DFT results

Calculations on HfS₇SeSn₃ [No. 160] with hybrid DFT (HSE06) yield a calculated band gap of 1.48 eV. Calculations on Sb₂Se₅Sn [No. 1] (-2.4% equibiaxial strain in (001)) with GW (G₀W₀@HSE06) yield a calculated band gap of 2.43 eV. With DFT (LDA), we obtain for intermetallic Hf₂ZnAl₃ [No. 166] a calculated band gap of 0.00 eV. Calculations on BaCaS₄Si [No. 11] with evGW0@r2SCAN yield a calculated band gap of 4.55 eV. With DD-r2SCANH, we obtain for GaAlN2 [Cm] (+1.5% uniaxial strain along [100]) a calculated band gap of 4.93 eV. Calculations on half-Heusler HfPdSn [F-43m] (+1.2% biaxial strain in the (111) plane) with hybrid DFT (HSE06) yield a calculated band gap of 0.46 eV. Calculations on potassium rubidium bismuth fluoride (K₂RbBiF₆) [No. 146] (+1% equibiaxial strain in (112̄0)) with DFT-PBEsol yield a calculated band gap of 4.90 eV. Calculations on V2RhSi2 [P4/mbm] with OFR2 yield a calculated band gap of 0.00 eV.